The band of the Si-H stretch of SiH bonded to Ge and two Si (one mode per cell) at the reacting site after the step SiH2Cl* → SiH* + HCl(g) (at two bonded surface atoms (Ge-SiH2Cl and Ge-H)) on otherwise H-covered Si(110) (1.3 nm² cell) was studied in PBEsol (remark: not checked against measurements; the product may have lower forms), where its infrared band strength per cell for out-of-plane polarisation equals 6.0 km/mol.
The band of the rock of SiH2 bonded to I and O (mixed with the twist of SiH2 bonded to I and O; skeletal bend at SiH2 bonded to I and O; one mode per cell) at the reacting site before the step O-SiH2I* + H2O → O-SiH2(OH)* + HI (earlier: SiH2I2 binds at O-H and loses I as HI) on α-cristobalite SiO$_{2}$(101) with a single-silanol density of 4.9 nm⁻² (slab model with a cell area of 1.6 nm²) was studied in PBEsol (remark: not checked against measurements), where its infrared band strength per cell for out-of-plane polarisation equals 2.5 km/mol.